Simulation summary

[r2SCAN+rVV10] bare (001) surface of C54-TiSi₂, C atom (bonded to 3 H and Al, and to Ti of the surface; one of 2 alike) of intact adsorbed AlMe2(OiPr), coverage 0.64 × 10¹⁴ cm⁻² (remark: the thin slab distorts; the surface is metastable, as it has a lower form; a bond of the surface opens): shortest C–H bond length = 1.10 Å, maximum bond distance r_max(C–H) = 1.11 Å, C–Al bond length = 2.05 Å, interatomic distance of the C-Ti bond (adsorbate to substrate) = 2.65 Å, height along the surface normal, measured from the adsorbate-free slab's topmost heavy atom = 2.5 Å
[r2SCAN+rVV10] adsorbate-free CoSi₂(111) cut to expose an intact Si-Co-Si sandwich layer, C atom (in C2H6N; bonded to 3 H and N; one of 2 alike) of reacted Sn(NMe2)4 (split into C6H18N3Sn (on Co and Si) and C2H6N (on Si)), coverage 0.91 × 10¹⁴ cm⁻² (remark: other products may be lower): shortest C–H bond length = 1.09 Å, maximum bond distance r_max(C–H) = 1.10 Å, C–N bond length = 1.45 Å, height along the surface normal, measured from the adsorbate-free slab's topmost heavy atom = 2.5 Å